Computed values

Formula & Symmetry & Case & Theory & Remark & Calculated energy gap [eV] & lab value \\
\hline
Au$_{2}$Cu$_{3}$Sn & C2/m, #12 & under biaxial strain of -3% in the (010) plane & DFT (LDA) & doubtful: it relaxed to a cell whose proportions differ from the given one's by over 8% & 0.00 & - \\
HfS$_{4}$Sr$_{2}$ & Pbam, #55 & - & DFT-HSE06 & - & 2.42 & - \\
Cd$_{5}$SSe$_{5}$Zn & R3, #146 & under biaxial strain of +1% in the (0001) plane & DFT-r2SCAN & - & 1.27 & - \\
GaLaPd$_{2}$ & P6$_{3}$/mmc, #194 & using the ScPd$_{2}$Ga cell parameters & DFT-HSE06 & - & 0.00 & - \\
ordered Cs$_{1.5}$Rb$_{0.5}$S & P-4m2, #115 & at p = 0.5 GPa & PBE0-1/3 & - & 4.08 & - \\
Ca$_{2}$CdCsO$_{4}$Rb & Cm, #8 & - & DFT-HSE06 & - & 2.85 & - \\
LiSrSb & P4/nmm & - & DFT-HSE06 & - & 1.28 & - \\
HfO$_{8}$TiZr$_{2}$ & Pm, #6 & ε$_{biax}$ = +3% in the (001) plane, all other strains zero & DFT-PBEsol & - & 3.21 & - \\
Al$_{3}$Ni & Pmmm, #47 & - & HISS & - & 0.00 & Al3Ni (Pnma): band gap = 0 eV (metallic, no gap) \\
ordered Sc$_{0.5}$In$_{0.5}$N & R-3m, #166 & under biaxial strain of +2.4% in the (0001) plane & DFT-HSE06 & - & 2.93 & - \\
CaMg2Ga2N4 & Cm & - & GW (G₀W₀@r2SCAN) & - & 2.98 & - \\
CsH$_{2}$RbS$_{2}$ & Pm, #6 & - & LAK & - & 3.47 & - \\
AgCu$_{3}$MgY & R3m, #160 & - & WC & - & 0.00 & - \\
Cu$_{2}$GaScTe$_{4}$ & I-4, #82 & using the Cu$_{2}$GaAlTe$_{4}$ cell parameters & DFT (LDA) & - & 0.65 & - \\
Ni$_{3}$Ta & Pm-3n, #223 & - & DFT-HSE06 & - & 0.00 & - \\
Al$_{2}$As$_{2}$GaSb & Cm, #8 & - & ωB97X & - & 5.79 & - \\
As$_{2}$Li$_{3}$Sc & P-3m1, #164 & - & DFT-HSE06 & doubtful & 0.28 & - \\
Al$_{2}$InP$_{3}$ & I-4m2, #119 & at p = 8 GPa & DFT-HSE06 & - & 2.10 & - \\
NaMnSe2 & I-4m2 & - & LDA+SOC & - & 0.00 & - \\
CaCl$_{2}$Hg & R-3m, #166 & - & DFT-HSE06 & - & 3.62 & - \\
Al$_{2}$MoTi$_{2}$ & C2/m, #12 & - & HSEsol & - & 0.00 & - \\
Rh2GaGe & Fm-3m & - & revTPSS & - & 0.00 & - \\
Al$_{2}$BiLaO$_{6}$ & Imm2, #44 & +3% [100] uniaxial strain & DFT-HSE06 & - & 4.80 & - \\
TiRu3 & P63/mmc & on the lattice of MoRu3 & DFT (LDA) & - & 0.00 & - \\